At the LAK on r2SCAN geometries level, a Zn atom (bonded to 4 O at 1.96 to 2.04 Å) (the higher in coupling of 2 such) in amorphous InZnO_x (In/Zn = 1/3) (defect-free, quenched sample 6) (remark: such values missed their lab check; a learned potential made the glass) shows a quadrupole coupling C_Q of ⁶⁷Zn of 11.7 MHz. At the LAK on r2SCAN geometries level, a Zn atom (bonded to 5 O at 1.94 to 2.23 Å) in amorphous GaZnO_x (Ga/Zn = 1/2) (defect-free, quenched sample 4) (remark: such values missed their lab check; a learned potential made the glass) shows a quadrupole coupling C_Q of ⁶⁷Zn of 28.8 MHz. According to LAK on r2SCAN geometries, a Zn atom (bonded to 4 O; to 5 O without the defect; 2.64 Å from the defect) at interstitial H (charge -1; as H on metal; nearest metals Zn at 1.8 Å, Zn at 1.8 Å, Zn at 2.6 Å, Zn at 2.8 Å and Zn at 2.8 Å) in amorphous GaZnO_x (Ga/Zn = 1/5) (remark: such values missed their lab check; a learned potential made the glass; usually not the lowest form at this charge; the sign means little, as η is near 1) has a quadrupole coupling C_Q of ⁶⁷Zn of 28.7 MHz. According to r2SCAN, a Zn atom (bonded to 4 O; 3.27 Å from the defect) at interstitial H (charge -1; as H on metal; nearest metals Zn at 1.6 Å, Zn at 1.8 Å, Ga at 2.9 Å, Zn at 3.2 Å and Zn at 3.3 Å) in amorphous GaZnO_x (Ga/Zn = 1/1) (remark: such values missed their lab check; a learned potential made the glass; usually not the lowest form at this charge) has a quadrupole coupling C_Q of ⁶⁷Zn of 41.8 MHz and a field-gradient asymmetry η of 0.50.